Computed values

Within DFT-PBEsol, Mg (space group Im-3m) is found to have a density of electronic states g(E) within roughly 0.2 eV on either side of the Fermi level of 0.430 states/eV per atom. CsCl-type VRu was studied in DFT-PBEsol, where its density of electronic states g(E) within roughly 0.2 eV on either side of the Fermi level equals 1.522 states/eV per atom. Ti2SiGe (space group Pmmm) was studied in PBE+SOC, where its density of electronic states g(E) within roughly 0.2 eV on either side of the Fermi level equals 0.603 states/eV per atom and its ⟨v_F⟩ equals 3.688 10⁵ m/s. HfZrTiN3 (space group Imm2) was studied in WC, where its density of electronic states g(E) within roughly 0.2 eV on either side of the Fermi level equals 0.379 states/eV per atom. Within DFT-PBEsol, AgCu2Ga (space group P4/mmm) ((001)-plane biaxial strain: +2%) is found to have a density of electronic states g(E) within roughly 0.2 eV on either side of the Fermi level of 0.276 states/eV per atom, a ⟨v_F⟩ of 10.56 10⁵ m/s and a mean in-plane normal stress in the tension-positive convention of 0.801 GPa. Within rSCAN, Ti2MoWCN (space group Imm2) is found to have a density of electronic states g(E) within roughly 0.2 eV on either side of the Fermi level of 0.732 states/eV per atom. Ti4CrC5 (space group R-3m) ((0001)-plane biaxial strain: -1.5%) was studied in DFT (LDA), where its density of electronic states g(E) within roughly 0.2 eV on either side of the Fermi level equals 0.287 states/eV per atom, its spin polarization near the Fermi level equals 1.99 % and its maximum spin magnetic moment on a single atom equals 0.111 Bohr magnetons. Within DFT-PBE, Ti2MoN3 (space group I4/mmm) is found to have a density of electronic states g(E) within roughly 0.2 eV on either side of the Fermi level of 0.550 states/eV per atom. Within DFT-PBE, rock-salt LuS (space group Fm-3m) is found to have a density of electronic states g(E) within roughly 0.2 eV on either side of the Fermi level of 0.432 states/eV per atom, a ⟨v_F⟩ of 9.044 10⁵ m/s, an unscreened plasma energy averaged over polarisation directions of 7.106 eV and a directionally averaged resistivity–mean free path product of 9.587 10⁻¹⁶ Ω m². Ag3Al (space group Fm-3m) was studied in DFT-PBE, where its density of electronic states g(E) within roughly 0.2 eV on either side of the Fermi level equals 0.276 states/eV per atom and its ⟨v_F⟩ equals 13.03 10⁵ m/s. Ti2Ta2Co5Ni (space group P4/mmm) was studied in WC, where its density of electronic states g(E) within roughly 0.2 eV on either side of the Fermi level equals 1.083 states/eV per atom, its spin polarization near the Fermi level equals 4.22 % and its maximum spin magnetic moment on a single atom equals 0.968 Bohr magnetons. HfTa3N4 (space group P-6m2) (at the lattice parameters of HfZr3N4) was studied in SCAN, where its density of electronic states g(E) within roughly 0.2 eV on either side of the Fermi level equals 0.321 states/eV per atom.